DFT results

O_i in amorphous InGaZnO₄ with a low mass density of 5.53 g/cm³, at a site where it rests at charge 0 as a peroxide ion, with O bonded to Zn at 1.98 Å, In at 2.17 Å, and O bonded to Ga at 1.99 Å, Zn at 2.05 Å, In at 2.57 Å | HISS (remark: a learned potential made the glass; not checked against measurements, and a related check on crystals missed; one site in one model) | (2-/0) transition level below the conduction band 1.28 eV | (2-/0) transition level above the valence band 2.29 eV
amorphous SiO2 of ordinary density, built by bond switching, one triplet O2 molecule | rev-vdW-DF2 on r2SCAN+rVV10 geometries (remark: the same calculation in r2SCAN+rVV10 missed its lab check on average over such films; the glass is a bond-switching model; the search can miss sites where the gas takes an electron or reacts) | median of ETS − E_gas for permeation over 5 cells (TS: highest point of the easiest path through the glass, gas: free-gas reference state) 0.57 eV